{"formula": "Ca1 Ge2 Pt1", "sg": "Cmcm", "xc": "DFT-r2SCAN", "average Bader volume per Ca atom [Å^3]": 14.2, "average Bader volume per Pt atom [Å^3]": 25.3, "average Bader volume per Ge atom [Å^3]": 21.0}
{"formula": "Co2 Ir2 Ti1 Zn2 Zr1", "sg": "P4̄m2", "xc": "DFT-r2SCAN", "maximum local spin magnetic moment μ_spin within a sphere [μB]": 1.25, "relative energy of the lowest-lying non-altermagnetic spin structure (lowest altermagnet taken as zero) [meV per magnetic atom]": -9.7}
{"formula": "ThGeS", "sg": "I4/mmm", "xc": "DFT-r2SCAN", "interband imaginary permittivity ε″ at 3 eV": 12, "interband imaginary permittivity ε″ at 5 eV": 12}
{"formula": "Ag1 B4 F1 O6", "sg": "C2", "xc": "DFT-r2SCAN", "electron effective mass parallel to the layers [m₀]": 0.71, "electron effective mass mn* (density of states) [m₀]": 0.69, "CB effective density of states at 300 K [per cm³]": 1.5e+19, "energy separation to the next conduction band [eV]": 1.62, "hole effective mass mp* [m₀]": 16, "in-plane mh* [m₀]": 11}
{"formula": "TlUO2(HSeO3)(SeO3)", "sg": "P21/c", "xc": "DFT-r2SCAN", "O 2p PDOS per atom integrated over occupied states": 4.7, "DOS-weighted average of E − E_VBM over occupied O 2p states [eV]": -2.55}
{"formula": "Pd9AuZn2", "sg": "P4/mmm", "xc": "DFT-r2SCAN", "shear modulus [GPa]": 42.7, "Young's modulus [GPa]": 118, "lateral contraction ratio ν": 0.39, "ρ_calc [g/cm3]": 12, "hydrostatic bulk modulus [GPa]": 173, "A^U": 1.7}
{"formula": "Fe1 Ni1 P2 Sr1", "sg": "I4̄m2", "xc": "DFT-r2SCAN", "Fe 3d PDOS per atom integrated over occupied states": 6.9, "occupied Fe 3d band centre relative to EF [eV]": -2.72, "Ni 3d PDOS per atom integrated over occupied states": 8.9, "occupied Ni 3d band centre relative to EF [eV]": -2.40, "P 3p PDOS per atom integrated over occupied states": 4.1, "occupied P 3p band centre relative to EF [eV]": -4.02}
{"formula": "Zr3Zn2Al", "sg": "P4/mmm", "xc": "DFT-r2SCAN", "Zr 4d PDOS at EF (states/eV/Zr atom)": 1.07, "Zn 3d PDOS at EF (states/eV/Zn atom)": 0.012, "Al 3p PDOS at EF (states/eV/Al atom)": 0.16}
{"formula": "Rb2K5Au3O2", "sg": "I4/mmm", "xc": "r2SCAN shifted to the HSE06 gap", "theoretical energy difference ΔE (absorption onset minus band gap) [eV]": 0.07, "direct optical absorption onset E_onset at 10 μm⁻¹ [eV]": 2.45, "589 nm absorption coefficient due to k-conserving transitions [per μm]": 6.5, "maximum theoretical PV efficiency for a 0.5-micrometer-thick absorber (direct absorption only) [%]": 27.8}
{"formula": "O2 V1", "sg": "P1", "xc": "r2SCAN+U", "shortest V–O bond length [Å]": 1.71}
{"formula": "Co1 Ge2 Rh1", "sg": "Pmc2₁", "xc": "DFT-r2SCAN", "Co 3d PDOS per atom integrated over occupied states": 7.9, "occupied Co 3d band centre relative to EF [eV]": -2.10, "Rh 4d PDOS per atom integrated over occupied states": 8.3, "occupied Rh 4d band centre relative to EF [eV]": -3.03, "Ge 4s PDOS per atom integrated over occupied states": 1.4, "occupied Ge 4s band centre relative to EF [eV]": -9.14}
{"formula": "Ta3NiB7", "sg": "Cmcm", "xc": "DFT-r2SCAN", "R(450 nm) [%]": 56, "R(550 nm) [%]": 57, "R(633 nm) [%]": 58, "R(650 nm) [%]": 58}
{"formula": "Ni3 Sc5", "sg": "P6₃/mcm", "xc": "DFT-r2SCAN", "interband imaginary permittivity ε″ at 0.5 eV": 98, "interband imaginary permittivity ε″ at 0.75 eV": 60, "interband imaginary permittivity ε″ at 1 eV": 42, "interband imaginary permittivity ε″ at 1.25 eV": 29, "interband imaginary permittivity ε″ at 1.5 eV": 24, "interband imaginary permittivity ε″ at 2 eV": 18}
{"formula": "C3 N4 Zr8", "sg": "C2/m", "xc": "DFT-r2SCAN", "elastic tensor component C11 [GPa]": 457, "elastic tensor component C12 [GPa]": 113, "elastic tensor component C13 [GPa]": 114, "elastic tensor component C22 [GPa]": 448, "elastic tensor component C23 [GPa]": 115, "elastic tensor component C33 [GPa]": 450}
{"formula": "Y3Ni2", "sg": "R-3", "xc": "DFT-r2SCAN", "bulk resistivity times mean free path along the axis where the product is largest [×10⁻¹⁶ Ω m²]": 30.0}
{"formula": "Ag5 Si2 Te7", "sg": "Cc", "xc": "r2SCAN+rVV10", "DOS at EF with SOC [per eV per atom]": 0.34}
{"formula": "GdTeAt", "sg": "Pmmn", "xc": "r2SCAN+rVV10", "electron effective mass parallel to the layers [m₀]": 1.3, "electron effective mass mn* (density of states) [m₀]": 2.4, "CB effective density of states at 300 K [per cm³]": 9.4e+19, "ΔE to next CB (same spin) [eV]": 0.00, "hole effective mass mp* [m₀]": 0.65, "in-plane mh* [m₀]": 0.47}
{"formula": "Ca5Mg2", "sg": "R-3m", "xc": "DFT-r2SCAN", "bulk resistivity times mean free path along the axis where the product is largest [×10⁻¹⁶ Ω m²]": 21.8}
{"formula": "MnCoNiGa", "sg": "F-43m", "xc": "DFT-r2SCAN", "magnetic moment on the manganese atom [μB]": 3.38, "magnetic moment on the cobalt atom [μB]": 1.32, "magnetic moment on the nickel atom [μB]": 0.57, "magnetic moment on the gallium atom [μB]": -0.07}
{"formula": "Co6 La12 Sr1", "sg": "Im3̄", "xc": "DFT-r2SCAN", "Sr 4d PDOS at EF (states/eV/Sr atom)": 1.02, "La 5d PDOS at EF (states/eV/La atom)": 0.67, "La 4f PDOS at EF (states/eV/La atom)": 0.067, "Co 3d PDOS at EF (states/eV/Co atom)": 0.48}
{"formula": "pyrochlore Lu₂Ti₂O₇", "sg": "Fd3̄m", "xc": "DFT-r2SCAN", "∂Eg/∂p [meV/GPa]": 2.5, "theoretical change in band gap per unit volumetric strain [eV]": -0.52, "theoretical slope of the minimum direct gap vs. ln(V/V0) [eV]": -0.22, "hydrostatic bulk modulus [GPa]": 211}
{"formula": "Ga3 Pd1 Sn4 Sr2", "sg": "P4̄m2", "xc": "DFT-r2SCAN", "Pd 4d PDOS per atom integrated over occupied states": 9.5, "occupied Pd 4d band centre relative to EF [eV]": -2.93, "Ga 4s PDOS per atom integrated over occupied states": 1.2, "occupied Ga 4s band centre relative to EF [eV]": -6.64, "Ga 4p PDOS per atom integrated over occupied states": 2.3, "occupied Ga 4p band centre relative to EF [eV]": -3.71}
{"formula": "AgGaTe2", "sg": "P21/c", "experimental value": "AgGaTe2 (chalcopyrite, I-42d): refractive index = 3.3", "xc": "r2SCAN+rVV10 shifted to the HSE06 gap", "n (E ∥ b, λ = 589 nm)": 3.38, "refractive index (589 nm, 40° from c)": 3.74, "n(589 nm) at 16° from the a axis": 4.02}
{"formula": "Mg1 O7 Se2", "sg": "P1̄", "xc": "DFT-r2SCAN", "cell volume per atom [Å3/atom]": 15.0}